strontium orthovanadate [#166] / GW (G0W0@PBE) / calculated band gap: 6.19 eV [expt.: optical gap = 3.85 eV (rhombohedral, fundamental absorption boundary, optical absorption)]
MoPdS4 [#14], using the MoPdSe4 cell parameters / HSE06 / calculated band gap: 0.00 eV
MoNiCu5 [#8], using the CoNiCu5 cell parameters / PBEsol / calculated band gap: 0.00 eV
V2AlC MAX phase [P63/mmc], -2.4% biaxial strain in the (11-20) plane, other dimensions held / PBEsol / calculated band gap: 0.00 eV [expt.: unstrained V2AlC (MAX phase, P63/mmc): band gap = 0 eV (a metal, no gap)]